* InGaAl3As5 [R3m], (11-20) surface, 8.2 Å film: DFT (LDA) conduction band minimum below the vacuum level 4.3 eV